Task: estimate the r²SCAN result for delta-Ga.
Answer: ε2^inter(3 eV) 8.8 and ε2^inter(5 eV) 2.1